Calculated properties

Compound & Symmetry & Case & Theory & Remark & Result \\
\hline
a-MoO$_{3}$ with 4.1 OH/nm² (Mo native oxide model) & - & reaction O-H* + HfCp(NMe2)3 → O-Hf(C5H5)(NMe2)2* + HNMe2 (HfCp(NMe2)3 = (cyclopentadienyl)tris(dimethylamido)hafnium), surface cell area 1.46 nm², p = 10 Pa & transition-state theory on r2SCAN+rVV10 & this method missed its lab check on sticking probabilities; an upper limit; no saddle was found; one patch of a glass that a learned potential made & log10 of the reaction probability per impingement at T = 250 °C 0.0 \\
wurtzite CoO(0001) with 5.7 bridging OH per nm² (a model of cobalt's native oxide) versus methylated amorphous SiO2 (a model of SiOCH), with 2.8 Si-CH3 and 1.4 OH per nm² & - & initial uptake of bis(ethylcyclopentadienyl)ruthenium with no inhibitor, precursor partial pressure 10 Pa & transition-state theory on optB88-vdW//r2SCAN+rVV10 (no better than guessing on published processes) & r2SCAN+rVV10 missed its lab check on sticking probabilities; first steps on ideal surfaces, not a film's selectivity; one patch of a glass that a learned potential made; the slab may have a lower form; this approach missed its lab check on selectivity; this method nearly closes the oxide's gap; uptake on SiOCH may be too high; uptake on oxidised Co may be too high & log10 of the uptake rate on oxidised Co over that on SiOCH at 250 °C 10.9; log10 of the uptake rate on oxidised Co over that on SiOCH at 350 °C 8.9 \\
dissociation of adsorbed CH$_{2}$OH into adsorbed HCHO and H on the Co/Si-terminated CoSi$_{2}$(110) surface & - & - & RPBE//rev-vdW-DF2 & - & energy barrier for the surface reaction from the adsorbed initial state 0.42 eV \\
gas-phase negative-ion formation process SnBr + e⁻ → Br + Sn⁻ & - & - & PBE0-D3(BJ)//ωB97X-D3(BJ) & not checked against measurements & thermochemical threshold E$_{th}$(0 K) 2.16 eV \\
adsorbed SiH$_{2}$Cl$_{2}$ on clean InP(110) & - & associative (non-dissociative) adsorption at 0.68 nm⁻² & rev-vdW-DF2//r2SCAN+rVV10 & the same calculation in r2SCAN+rVV10 missed its lab check; at best metastable, as a reacted form is lower in r2SCAN+rVV10 & adsorption energy, negative when adsorption is favourable -0.62 eV \\
HfO$_{2}$/SiO$_{2}$ gate stack on Si(001) & - & Si atom (bonded to 3 O at 1.66 to 1.68 Å and 1 Si at 2.56 Å; 1.5 Å from the defect's centre; 2.4 Å into the amorphous SiO2 from the Si/SiO2 interface at the channel's lower face) at an O vacancy (charge 0; 1.3 Å into the amorphous SiO2 from the Si/SiO2 interface at the channel's lower face) in a stack & PBEsol ΔSCF on HSE06 geometries & atoms' shifts narrowly missed their lab check; one small model of the interface; the frozen core made Si's shifts 12% too large in test molecules & ΔE$_{B}$(Si 2p) relative to the same atom in the defect-free system -1.07 eV; initial-state contribution to the Si 2p core-level shift relative to the same atom without the defect -0.03 eV; Si 2p ΔBE, final-state part (with defect minus without, same atom) -1.04 eV \\
dangling bond on an O atom bonded to one Si, near the interface between SiO$_{2}$ and Si(001), model 2 & - & in the amorphous SiO$_{2}$, 3.8 Å away from interface 2 & HSE06 & one site in one model; one charge is only metastable; its depth differs with its charge; this method missed its lab check; includes rebonding & E − E$_{v}$ of Si for the vertical 0 → -1 transition 0.93 eV; E(q = -1, geometry of q = 0) − E(q = -1, relaxed geometry) 1.32 eV; 1D configuration coordinate offset ΔQ, charge states 0/-1 8.8 amu^½ Å \\
single O-for-Si substitution 4.6 Å deep in the Si/Ti-terminated C54-TiSi$_{2}$(131) slab & - & a < b < c setting, O relaxes off-site & RPBE on rescaled rev-vdW-DF2 geometries & the same calculation in rev-vdW-DF2 missed its lab check on pure metals & formation energy of substitutional O on the Si site relative to H$_{2}$O(g) − H$_{2}$(g) and Si(s) 2.13 eV \\
a free-standing (010) film of 10 cation layers cut from β (C2/m) Ga2O3 & - & indexed on a 12.2 × 3.0 × 5.8 Å cell, at -2% biaxial strain, bare & r2SCAN+rVV10 & not checked against measurements & layer-resolved ECoN averaged over both slab faces, cation layer 1 from the surface 3.6; layer-resolved ECoN averaged over both slab faces, cation layer 2 from the surface 4.3; layer-resolved ECoN averaged over both slab faces, cation layer 3 from the surface 4.8; layer-resolved ECoN averaged over both slab faces, cation layer 4 from the surface 4.9; layer-resolved ECoN averaged over both slab faces, cation layer 5 from the surface 4.9 \\
4H-SiC & P63mc & Cd on Si's site, on the 2b site with 4 C neighbours at a mean 1.89 Å & HSE06 & the host's gap may be too narrow & (+/0) donor level above the valence band 0.50 eV; (+/0) donor level below the conduction band 2.64 eV; (0/-) acceptor level above the valence band 0.94 eV; (0/-) acceptor level below the conduction band 2.20 eV; (-/2-) double acceptor level above the valence band 1.40 eV; (-/2-) double acceptor level below the conduction band 1.74 eV \\
Si(100)-2×1 with both atoms of every dimer capped by a single H & - & reaction Si-H* + SiH(NMe2)3 → Si-SiH(NMe2)2* + HNMe2 (ligand exchange on a hydrogen-ended surface), 1.18 nm² simulation cell & r2SCAN+rVV10 & not checked against measurements & E$_{a}$ (relative to the adsorbed state) 1.12 eV; transition state energy with respect to the isolated reactants 0.59 eV; ΔE‡_rev (adsorbed products) 0.76 eV; overall energy barrier including desorption (largest rise from any state to a later one) 1.12 eV \\
gaseous CuCp & - & name: (cyclopentadienyl)copper & ωB97X-D3(BJ) & - & center–ligand internuclear distance R(Cu–C) 2.192 Å \\
gas-phase dissociative electron attachment e⁻ + MeNHNH2 → CH3NNH2⁻ + H & - & parent molecule: methylhydrazine & ωB97M-V//ωB97X-D3(BJ) & not checked against measurements & thermochemical threshold E$_{th}$(0 K) 3.45 eV \\
gas-phase reaction Sn(NMe2)2 → SnH(NMe2) + MeN=CH2 & - & - & ωB97M(2)//PBE0-D3(BJ) & not checked against measurements & ΔH‡ (298 K), one step 145.2 kJ mol⁻¹ \\
wurtzite aluminum nitride & P6$_{3}$mc, hexagonal & substitutional magnesium on the aluminum site adjacent to substitutional beryllium on the aluminum site, charge 0, C1 symmetry, atom: the defect's Be, with 3 N as neighbours & r2SCAN & - & on-site force constant along the stiffest axis (all other atoms fixed) 13.8 eV/Å²; self-force constant along the middle principal axis with the rest of the lattice frozen 11.6 eV/Å²; smallest eigenvalue of the on-site force-constant matrix with all other atoms held fixed 6.04 eV/Å² \\
reaction Ru(tmm)(CO)3(g) + 11/2 O2(g) → Ru(s) + 4 CO2(g) + 3 CO(g) + 3 H2O(g) & - & tmm: trimethylenemethane & ωB97M(2) with measured sublimation enthalpies & the same calculation in ωB97M-V missed its lab check & ΔH$_{r}$ at 298 K -22.38 eV \\
amorphous 2:1:2 indium-gallium-zinc oxide & - & Ga atom (bonded to 4 O; 2.78 Å from the defect) at interstitial H (charge -1; as H on metal; nearest metals Zn at 1.6 Å, Zn at 1.7 Å, Ga at 2.8 Å, Zn at 3.3 Å and Ga at 3.3 Å) & LAK on r2SCAN geometries & such values missed their lab check; a learned potential made the glass; usually not the lowest form at this charge & ⁷¹Ga quadrupole coupling C_Q (eQV_zz/h) 11.4 MHz \\
amorphous Al2O3 with 7.2 OH per nm² & - & F atom (bonded to C; one of 6 alike) of intact adsorbed hexafluoroacetylacetone (enol), coverage 0.90 per nm² & HSE06 ΔSCF on r2SCAN+rVV10 geometries & its lab check passed, but had no case like this; one small patch, and a learned potential made the glass; the surface is metastable, as it has a lower form & F 1s XPS binding energy referred to the vacuum level of the surface before adsorption and calibrated to a single measured peak 693.75 eV \\
amorphous In-Ga-Zn oxide (In:Ga:Zn = 1:3:6) & - & H atom (of a hydroxyl; nearest O at 0.999 and 1.67 Å; its O has Ga at 1.97 Å (which has 4 O), Zn at 2.09 Å (4 O), In at 2.52 Å (4 O)) at interstitial H (charge -1; as a hydroxyl; nearest metals Ga at 2.4 Å, Zn at 2.6 Å, In at 2.7 Å, In at 2.7 Å and Zn at 3.0 Å) & r2SCAN & such values missed their lab check, which had only other elements; a learned potential made the glass; metals trap two of the electrons, and in HSE06 such forms are almost never as stable as charge +1 & ²H QCC (C_Q) 0.195 MHz; EFG asymmetry parameter η 0.04 \\
(001) silicon with a Si$_{4}$O$_{5}$N$_{2}$ overlayer & - & Si dangling bond (backed by three Si, a centre of the Pb family) with added Cl near the interface, 0.9 Å from interface 1 on the Si side & r2SCAN & one site in one model; shallow levels aren't counted; a lower structure may be missing & charge state stable for all Fermi levels in the Si band gap 0.00 e \\
gaseous B(CF3)2 & - & name: bis(trifluoromethyl)boron & binary-encounter-Bethe (BEB) theory on Hartree-Fock orbitals with an ωB97M-V threshold & not checked against measurements & maximum total ionisation cross section by electron impact 9.61 Å²; electron ionization (EI) cross-section peak energy 120 eV \\
HfCl4 & P2/c & - & rev-vdW-DF2 & has imaginary modes & shortest Cl-Cl interatomic distance 3.314 Å; minimum Cl-Hf distance 2.316 Å \\
V_O defect in the interface region of a-HfO$_{2}$ on a-InGaZn$_{4}$O$_{7}$ & - & z = 5.1 Å into a-InGaZn$_{4}$O$_{7}$ (z = 0 at interface 2), bonding neighbors: 2 Ga, 2 Zn & HISS & one site in one model; shallow levels aren't counted; the defect moves or rebonds away from this site; a lower structure may be missing & charge state stable throughout the band gap of amorphous InGaZn$_{4}$O$_{7}$ 2 e \\
fluorinated monoclinic HfO2(-111), with 18.3 F per nm² & - & one impact of a neutral 25 eV Ar atom, incident along the normal, aimed at a point 0.1 Å from the highest atom, which is F, on a line that passes 0.08 Å from F 1.8 Å above the top and 0.69 Å from Hf at the top, slab at 0 K & RPBE molecular dynamics & not checked against measurements; the slab relaxed to another structure in this functional; one trajectory, not a mean & number of the slab's bonds left broken (between the atoms that remain, after relaxing) 2; number of new bonds in the slab (between the atoms that remain, after relaxing) 7 \\
alpha-Si3N4 & P31c & Se on N's site, on the 6c site with 3 Si neighbours at a mean 1.73 Å, with the pure elements as reservoirs & rev-vdW-DF2 with HSE06 band edges & not converged with the cell's size; not checked against measurements & formation energy ΔE$_{f}$ with the Fermi level at the center of the bandgap 5.71 eV; lowest-formation-energy charge state at midgap 1 e \\
hexagonal lanthanum oxide & P$\bar{3}$m1, trigonal & substitutional palladium on the lanthanum site & HSE06 & - & shortest Pd–O bond length, q = -1 2.00 Å; palladium displacement from the lattice site in the -1 charge state 1.15 Å; shortest Pd–O bond length, q = -3 2.05 Å; palladium displacement from the lattice site in the -3 charge state 1.22 Å \\
CHCCHCHCCH* → CHCCHCHC* + CH* on W(110) & - & - & r2SCAN+rVV10//rev-vdW-DF2 & the same calculation in rev-vdW-DF2 missed its lab check & energy barrier for the surface reaction from the adsorbed initial state 0.99 eV; energy of the activated complex relative to the reactant in the gas phase -8.47 eV \\
thermal ALD of TiAl on Al-terminated γ-TiAl(110) from Ti(CH3CH(CH3)O)4, then AlCl3, then H2 & - & doses: 10 Pa for 2 s then 100 Pa for 10 s then 100 Pa for 10 s, with 5 s purges & a mean-field microkinetic model on r2SCAN+rVV10//rev-vdW-DF2 (worse than guessing on published processes) & this model missed its lab check; the model has no sink for the precursor's carbon, so any that stays limits growth; saturation is unsure, as dense layers rebuild the surface; the slab's lower magnetic state isn't used; no growth of TiAl, with solid TiC favoured; that may be false, as this functional puts deposition too far uphill & net areal density of Al atoms added per cycle at 100 °C 0.00 atoms/nm²; net areal density of Ti atoms added per cycle at 100 °C 0.00 atoms/nm²; net areal density of Al atoms added per cycle at 300 °C -0.042 atoms/nm²; net areal density of Ti atoms added per cycle at 300 °C -0.042 atoms/nm² \\
stack of pseudomorphic Si on Si0.75Ge0.25(001) & - & int. 2 & HISS & not checked against measurements & conduction band offset (CBM of Si less that of Si0.75Ge0.25) -0.19 eV \\
gaseous TeCl(NH2) & - & name: amidochlorotellurium & PBE0-D3(BJ)//ωB97X-D3(BJ) & not checked against measurements & ionisation energy (vertical) 8.51 eV; adiabatic ionization energy 8.28 eV; vertical EA 0.19 eV; adiabatic electron affinity (AEA) 1.50 eV; anion vertical detachment energy 2.95 eV \\
amorphous SiO$_{2}$ surface with an OH density of 4.1 nm⁻² & - & reaction O-[C3H9Si]* + AlEt3 → O-AlEt2* + [C3H9Si]Et (AlEt3 = triethylaluminium) at a full inhibitor layer of (dimethylamino)trimethylsilane (bound by SiMe3(NMe2) + H* → SiC3H9* + C2H7N; 2.8 per nm²), surface cell area 1.45 nm², p = 10 Pa & transition-state theory on optB88-vdW//r2SCAN+rVV10 & not checked against measurements; one patch of a glass that a learned potential made; the slab has a lower form; with estimated vibrations & log10 k$_{fwd}$ (k$_{fwd}$ in s⁻¹, adsorbed reactant) at 250 °C -8.5 \\
clean RuAl(110) & - & surface Al atom (bonded to 6 Ru and Al, and to O of the adsorbate; 0.1 Å above the adsorbate-free surface's top heavy atom; one of 2 alike) beside reacted O2 (split into 2 × O (on Al and Ru)), surface concentration Γ = 1.00 nm⁻² & r2SCAN ΔSCF on r2SCAN+rVV10 geometries & its lab check passed, but had no case like this; other products may be lower & ΔE$_{B}$(Al 2p3/2) relative to the substrate line 0.50 eV; Al 2p3/2 XPS shift due to initial-state effects, measured from the substrate's own peak 0.51 eV; Al 2p3/2 XPS shift due to final-state effects, measured from the substrate's own peak -0.01 eV \\